Simulation summary

- InLi$_{3}$O$_{2}$ (space group Cmme): r2SCAN+D4 formation enthalpy -1.34 eV atom⁻¹
- ScIn2GaO6 (space group R3): SevenNet-0 (machine-learned potential) formation enthalpy -2.12 eV atom⁻¹
- Li2NbTaO6 (space group R-3), R-3 order with 0% unlike pairs: PBEsol (remark: doubtful: it includes the strain energy of another functional's geometry) formation enthalpy -2.70 eV atom⁻¹
- Ge3C (space group P-3m1): PET-MAD-S 1.6 (machine-learned potential) formation enthalpy 1.02 eV atom⁻¹
- Ga$_{4}$TeSe$_{2}$S (space group Cm): revPBE formation enthalpy -0.46 eV atom⁻¹
- TaBGe$_{2}$ (space group P3m1): PET-OMat-S (machine-learned potential) formation enthalpy 0.35 eV atom⁻¹
- MgHgS2 (space group P-4m2): LDA formation enthalpy -0.84 eV atom⁻¹
- In$_{3}$PAs$_{2}$ (space group C222$_{1}$): PBEsol formation enthalpy -0.21 eV atom⁻¹